Simulation summary

GeMgO3 ilmenite / DFT (PBEsol) / directionally averaged hole effective mass (harmonic mean): 1.998 m_0
Cd3InAlO6 (space group R3m) / SevenNet-l3i5 (machine-learned potential) / formation energy per atom: -1.5 eV/atom
Ge3N8Si3 (space group Pm), -1.6% equibiaxial strain in (001) / r2SCAN meta-GGA (remark: doubtful) / strain-induced change in total energy: 8.155 meV/atom
Heusler AlRu2Ti / r2SCAN meta-GGA / volume per atom: 14 A^3/atom
Hg2SSe (space group P3m1), -2.4% equibiaxial strain in (0001) / DFT-LDA / strain-induced change in total energy: 7.242 meV/atom / ⟨σ_∥⟩ (tension positive): -1.765 GPa
ZrSnS4 (space group Cmmm), on the lattice of ZrSnSe4 / r2SCAN meta-GGA / mean NN distance: 2.599 angstrom / S-site bond length averaged over the 3 nearest neighbours: 2.682 angstrom
Mo3N4W (space group P3m1) / PET-OMat-S (machine-learned potential) / volume per atom: 10 A^3/atom
BC2Nb (space group R3m) / DFT (PBE) / density of states N(E) averaged over approximately E_F ± 0.2 eV: 0.086 states/eV per atom
GeSi9 (space group R3m) / GFN1-xTB (tight binding) / directionally averaged hole effective mass (harmonic mean): 0.291 m_0
double perovskite Ca2O6SiTi, +3% equibiaxial strain in (001) / DFT (PBE) / average electron effective mass: 1.06 m_0
CdHgSe2 (space group R3m), on the lattice of CdHgS2 / rSCAN / calculated E_g: 0.3 eV
Pd2Si (space group Fm-3m), +1% equibiaxial strain in (001) / PET-OMat-S (machine-learned potential) / lowest optical phonon frequency at Γ (imaginary shown as negative): 175.7 cm-1